Ag₃CuIn₄Te₈(001) surface [#81], outermost layer a half-occupied layer of Te, subsurface AgIn, 2 Te and CuIn, from the bulk band edges by r2SCAN+rVV10 -> ionization energy 4.59 eV